Simulation summary

crystal  space group  case  theory  remark  result
amorphous Ga-Zn oxide (Ga:Zn = 5:1)  -  Ga atom (neighbours O at 1.91, 1.92, 1.92, 1.94 and 2.07 Å; nearest metal Ga at 2.78 Å), defect-free, quenched sample 6  HSE06 ΔSCF on r²SCAN geometries  not checked against measurements; a learned potential made the glass  gallium 2p core-level binding energy minus its mean value in the film without defects -0.04 eV
bridged organosilica glass (SiCOH) with 25% CH2 and 75% O bridges (simulated as Si32C16O48H32)  -  reaction Si-C + CH3OH → Si-OCH3 + H-C of one molecule with one Si-C bond, at a typical Si–C linkage of 1.88 Å, target Si bonded to 2 O and 2 C, leaving C to 2 H and 2 Si, with Si–C–X angles of 107°, 108° and 118°  PBE0-D3(BJ) on r²SCAN+rVV10 geometries  barely checked against measurements; the glass is a bond-switching model; probably about 0.2 eV too low, to judge by coupled cluster on molecules  relative TS energy ΔETS (w.r.t. the gas-phase reactant and guest-free glass) 1.96 eV; energy barrier relative to the most stable pre-reaction complex at the bond 2.53 eV
hydroxylated (-111) surface of monoclinic ZrO2 with 4.5 bridging OH groups per nm²  -  surface Zr atom (bonded to 6 O, and to N of the adsorbate; 1.4 Å below the adsorbate-free surface's top heavy atom; one of 2 alike) beside intact adsorbed Zr(NEtMe)4, coverage 0.75 × 10¹⁴ cm⁻²  HSE06 ΔSCF on r²SCAN+rVV10 geometries  its lab check passed, but had no case like this; a bond of the surface opens; less sure for a transition metal in a compound  Zr 3d5/2 binding energy shift relative to the substrate peak -0.07 eV
(NH2 + H)/AlN(10-10) (one Al-NH2 bond per top Al, one N-H bond per top N)  -  F atom (in F5W; bonded to W; accepting an H bond from N) of reacted WF6 (split into F5H2NW (with NH2 from the slab, on N) and F (on Al)), coverage 1.08 × 10¹⁴ cm⁻²  HSE06 ΔSCF on r²SCAN+rVV10 geometries  its lab check passed, but had no case like this; other products may be lower  BE(F 1s) relative to E_vac of the surface prior to adsorption (single-line experimental calibration) 689.72 eV
atomic S on the Si-terminated tetragonal WSi2(112) surface  -  S at its most stable site, 1.2 atoms/nm²  rev-vdW-DF2  -  frequency ν of the softest of the three localized S modes with the host held fixed 205 cm-1; intermediate frequency among the three frozen-host vibrational modes of the sulfur atom 271 cm-1; vibrational wavenumber of S in the frozen host (highest of its three modes) 322 cm-1
fluorinated wurtzite ZnO(10-10) slab, 11.9 F per nm²  -  intact adsorbed iPrOH, coverage 0.75 × 10¹⁴ cm⁻²  r²SCAN on r²SCAN+rVV10 geometries  the surface is metastable, as it has a lower form; a bond of the surface opens  E_vac(with adsorbate) − E_vac(without adsorbate) -1.15 eV
rhenium  P6_3/mmc, #194  substitutional manganese  PBEsol on r²SCAN geometries  not checked against measurements  heat of solution of Mn from bulk manganese 0.33 eV
Si2H6 adsorbed on Ir(211) precovered with 1.6 acac per nm²  -  1.82 nm² cell, acac: acetylacetonate  r²SCAN+rVV10//rev-vdW-DF2  the same calculation in rev-vdW-DF2 missed its lab check on clean surfaces; it may split as it lands; the layer has a lower arrangement that the search missed  chemisorption or physisorption energy (negative if bound) -0.58 eV
pristine bixbyite-type Y2O3(111)  -  C atom (in C5HF6O2; bonded to 3 F and C; one of 2 alike) of reacted hexafluoroacetylacetone (enol) (split into C5HF6O2 (on Y) and H (on O)), coverage 0.52 × 10¹⁴ cm⁻²  r²SCAN on r²SCAN+rVV10 geometries  other products may be lower; less sure, as electrons probably drifted into a level that the hole pulls down  q_Bader(C) with the core hole (hole charge included) 0.86 e; Bader electrons gained by the adsorbate upon core-hole creation (overestimates the charge transfer) 0.21
interstitial H in amorphous In-Sn oxide (In:Sn = 9:1)  -  153-atom sample no. 6, Fermi level at the conduction band minimum, against ½H2  HSE06 (relaxed in HSE06)  a learned potential made the glass; not checked against measurements  formation energy at the most stable site in charge state +1 -1.84 eV; formation energy of the charge -1 defect at its most stable site, with only hydrides counted in the -1 state 1.21 eV
α-cristobalite SiO2(101) surface with 4.9 single silanol groups per nm²  -  band of the antisymmetric Ti-Cl stretch of Cl bonded to Ti (mixed with the bend of OH bonded to Hf and Ti; skeletal bend at Ti bonded to three Cl and two O; the lower in wavenumber of 2 such; one mode per cell) at the reacting site after the step Hf-O-H* + TiCl4 → Hf-O-TiCl3* + HCl (earlier: HfCl4 binds at O-H and loses Cl as HCl, then H2O replaces the grafted group's Cl with OH, releasing HCl (three times)), cell area 1.6 nm²  r²SCAN+rVV10  not checked against measurements; the product may have lower forms  infrared intensity per cell for polarization perpendicular to the surface 0.1 km/mol
C  Fd-3m  vanadium (V, which isn't a vacancy) on C's site, charge 0, spin 1/2, about D2d symmetry, nucleus: C with 4 C at 1.54 to 1.56 Å, 2.97 Å from the atom with the most spin, mean of 4 alike  r²SCAN on HSE06 geometries  in a test radical the isotropic part was over 25% off the all-electron value  ¹³C Fermi contact term a -1.68 MHz; b(¹³C) (where A∥ = a + 2b) 0.69 MHz
α-Al2O3  R-3c  Y on Al's site next to Zn on Al's site, charge 0, spin 1/2, about C1 symmetry, nucleus: O with 4 Al at 1.86 to 2.00 Å, 2.48 Å from the atom with the most spin  r²SCAN on HSE06 geometries  in a test radical the isotropic part was over 25% off the all-electron value  ¹⁷O hyperfine coupling (Axx + Ayy + Azz)/3 -16.0 MHz; anisotropic part b of the ¹⁷O hyperfine interaction (A∥ = a_iso + 2b) -16.3 MHz
amorphous multicomponent oxide with In, Ga and Zn cations in a mole ratio of 1:3:6  -  Ga atom (bonded to 4 O; 3.67 Å from the defect) at an O vacancy (charge 0; the missing O was bonded to 2 Ga and 2 Zn; nearest metals Ga at 1.5 Å, Zn at 1.6 Å, Zn at 2.3 Å, Ga at 2.7 Å and Ga at 3.5 Å)  r2SCAN meta-GGA  not checked against measurements; a learned potential made the glass; with the core hole its sign may differ  initial-state ΔBE(Ga 1s) vs. the Ga mean in the defect-free film -0.09 eV; initial-state chemical shift of the Ga 1s XPS binding energy from the same atom's defect-free value -0.12 eV
tantalum hemicarbide  P-3m1, #164  gold substituting for tantalum  r2SCAN meta-GGA  -  local magnetic moment on Au 0 μ_B; relaxation volume 1.6 Å3; minimum Au-C distance 2.53 Å; minimum Au-Ta distance 2.79 Å
bixbyite indium oxide  -  silver substituting for indium, at the In site with 6 O neighbors (average distance 2.18 Å), spin moment 1 μB in the +1 charge state and 0 μB in the 0 charge state, with the 0 charge state in a metastable structure  HISS  the host also self-traps holes; such barriers missed their lab check, and real ones can be far lower  classical hole-capture energy barrier from the crossing of the configuration-coordinate curves, initial charge 0 0.04 eV; hole capture barrier from Marcus theory (initial charge state 0) 0.02 eV
intermediate in the aqueous cleavage of the Si-O bond of SiH(GeH3)2-OH (a cluster model of SiGe) by OH⁻  -  3 further explicit waters, etchant at 1 mol/L, associative path; at this point: adduct  B3LYP-D4/C-PCM  -  Si–O distance to the leaving group 1.736 Å
GaN(10-10), with one OH on each top Ga and one H on each top N, after adsorbing 6.1 HCl per nm²  -  removal of one surface atom as GaCl3(g), 0.99 nm² cell  RPBE//r²SCAN+rVV10  not checked against measurements; a rebuilt layer, which a real surface needn't reach; an upper bound  energy cost of removal at the easiest site found, with any ligands abstracted from the surface 0.28 eV
amorphous In-Ga-Zn oxide (In:Ga:Zn = 10:1:1)  -  H atom (neighbours In at 1.76 Å (which has 4 O); nearest O at 2.79 and 2.87 Å) at interstitial H (charge -1; as H on metal; nearest metals In at 1.8 Å, In at 2.8 Å, Zn at 2.9 Å, Ga at 3.2 Å and In at 3.2 Å)  HSE06 on r²SCAN geometries  such values missed their lab check, which had only other elements; a learned potential made the glass; usually not the lowest form at this charge; includes a lasting rearrangement of the glass  ²H quadrupole coupling constant C_Q 0.053 MHz; ηQ 0.05
interfacial diffusion of N at the Cu(111)/TaN(0001) coincidence interface with Ta-terminated WC-type TaN  -  periodic interface cell with 4:3 surface cells, 30° between the lattices, TaN strain -0.6% × -0.6%  RPBE  the same calculation in r2SCAN missed its lab check; an idealized interface  segregation energy from the Cu lattice interior, most stable bulk site as reference (negative = stable segregation) -2.75 eV
Al vacancy near the interface of Si3N4 on the polar faces of Al0.25Ga0.75N  -  distance into Al0.25Ga0.75N from interface 1 of 5.8 Å, interface 1 being the metal-polar (0001) face of Al0.25Ga0.75N against Si3N4, neighbours 4 N  HSE06 hybrid DFT  one site in one model; a metastable level; the defect moves or rebonds away from this site; this method missed its lab check  position of the vertical +3 → +2 level above the top of the valence band of Al0.25Ga0.75N 2.27 eV; lattice relaxation energy following the vertical +3 → +2 transition 1.00 eV; position of the vertical +2 → +3 level above the top of the valence band of Al0.25Ga0.75N 0.32 eV; lattice relaxation energy following the vertical +2 → +3 transition 0.95 eV; mass-weighted displacement ΔQ between charge states +3 and +2 4.1 amu^½ Å
otherwise hydrogen-terminated Si(110) surface  -  reaction SiHCl3(g) → SiHCl2* + Cl* (dissociative adsorption) at two top atoms that face each other across a trough (bare Si and bare Si), 1.25 nm² surface cell  RPBE//r²SCAN+rVV10  not checked against measurements  E_ads before reaction (negative = bound) 0.16 eV; ΔE_rxn from the separated reactants to the product -1.32 eV
bare Cu(100)  -  recoil ejection of Cu from the surface, kick 50° from the outward normal at a random open azimuth to the Cu atom, which has 8 Cu-Cu bonds to the surface and is outermost, 1.01 nm² cell at 0 K, one trajectory after a recoil of 8.799 eV  r²SCAN molecular dynamics  may be off, as the trajectory didn't conserve energy well  local moment μ_Cu (within atomic spheres, t = 128.06 fs) 0.00 μ_B; local moment μ_Cu (within atomic spheres, t = 164.03 fs) 0.26 μ_B
reaction AlH(CH3)2* → AlH(CH3)* + CH3* on Al/Ni-terminated NiAl(110) precovered with 2.4 dmap per nm²  -  1.64 nm² cell, dmap: 1-dimethylamino-2-propoxide  RPBE//rev-vdW-DF2  the layer rearranges into a higher form than its reference, and a lower one may exist; an adsorbed state may be short-lived; the layer has a lower arrangement that the search missed  ETS − EIS, with the adsorbed reactant as initial state 0.22 eV